At the r²SCAN+rVV10//rev-vdW-DF2 level, the reaction Rh(EtCp)(chd)* + O* → Rh(cyclo[C(CHCH3)CHCHCHCH])(chd)* + OH* on Rh(111) precovered with 7.6 O per nm² (1.57 nm² cell, chd: 1,3-cyclohexadiene) (remark: the same calculation in rev-vdW-DF2 missed its lab check on clean surfaces' barriers; the energy of spin polarization is rev-vdW-DF2's; the layer rearranges into a lower form than its reference; includes a transfer of charge that depends on the cell, and is probably overstated; the layer has a lower arrangement that the search missed; the search may have missed a lower arrangement of the layer; the slab's lower magnetic state isn't used) shows an activation barrier from reactants adsorbed at infinite separation of 1.00 eV.